BrI2NbO (space group #12), (010) biaxial strain, ε = +1% by MACE-MPA-0+D3(BJ) (machine-learned potential) -> volume 30.1 Å³ per atom